Compound  Space group  Case  Theory  Result  observed
ZrOTe  P4/nmm, no. 129  -  HSE06 hybrid DFT  calculated electronic band gap 1.3 eV  -
VSiO3  R-3  -  r²SCAN+U  calculated minimum direct band gap 3.62 eV  -
BaO3  P-421m, no. 113  -  r2SCAN meta-GGA  volume per atom 15 Å³ per atom  -
In2Na2GeS6  Cc, no. 9  -  r2SCAN meta-GGA  G 11 GPa; E 28 GPa  -
GeSiS4  I-4, no. 82  -  phonons at Γ and the response to a field (r²SCAN)  relative permittivity εr (static, AMSET input) 7.6; effective polar optical phonon energy 40 meV  -
Hf  P6/mmm  -  r2SCAN meta-GGA  mass density 13.44 g/cm³; energy relative to the most stable decomposition products 34 meV/atom; cohesive energy per atom 6.33 eV per atom; total DOS at the Fermi energy 0.67 per eV per atom  Hf (P63/mmc): cohesive energy 612.7 kJ/mol; Hf (α, hexagonal, P63/mmc): density 13.31 g/cm³ (293 K)
Al4SiO8  P-1, no. 2  -  r²SCAN+rVV10  total magnetic moment per atom 0.0 μB per atom  -
TeSe5  C2, no. 5  -  r2SCAN meta-GGA  bulk modulus B0 14 GPa  -
ZnAg2SiTe4  I-4, no. 82  (101) facet  r²SCAN+rVV10  surface energy σ 0.4 J m⁻²  -
Be2CdTe3  Cc, no. 9  -  HSE06 hybrid DFT  volume per atom 26 Å³ per atom  -
Ba12Ir2Au5  C2/m  -  r2SCAN meta-GGA  G 9 GPa; E 23 GPa  -
Nb2Ti2C3  C2/m, no. 12  -  r2SCAN meta-GGA  redness minus yellowness (a* − b*) -0.6  -
In3AgAs2Te2  Fmm2, no. 42  -  r²SCANh  calculated minimum direct band gap 0.66 eV; mass density 5.73 g/cm³; energy relative to the most stable decomposition products 50 meV/atom  -
Nb3Bi5O15  Pnc2, no. 30  -  HSE06 hybrid DFT  average in-plane electron effective mass (HSE06) 0.575 m_e  -
CuFe2Ge2  Pnma, no. 62  gap: HSE06, wavelength: 248, period: 100, width: 30, height: 150  Meep, on r²SCAN  extinction ratio of the wire-grid polariser at a wavelength of 248 nm 29.3 dB; transmission of the wire grid at 248 nm 46 %  -
HgTeI  C2/m, no. 12  -  HSE06 hybrid DFT  calculated electronic band gap 1.3 eV  -